* Sc₈GaB₁₈ in C2/m, close pair: DFT (r2SCAN) shortest Ga–Ga distance 3.458 Å
* La₃Zn₈GaIn₃ in P1̄, middle pair: DFT (r2SCAN) shortest Ga–Ga distance 3.205 Å
* Ti₂Cu₂Al₁₁Ga in C2/m, middle pair: DFT (r2SCAN) shortest Ga–Ga distance 3.883 Å
* Ir3Rh15Al16Ga2 in C2/m, far pair: DFT (r2SCAN) shortest Ga–Ga distance 5.157 Å
* Mg4Ag4Zn7Ga in Immm, middle pair: DFT (r2SCAN) shortest Ga–Ga distance 3.964 Å
* Pt2Ni4Al5Ga in Imm2, middle pair: DFT (r2SCAN) shortest Ga–Ga distance 4.009 Å
* Pd₈Al₇Ga in I4/mmm, close pair: DFT (r2SCAN) shortest Ga–Ga distance 3.082 Å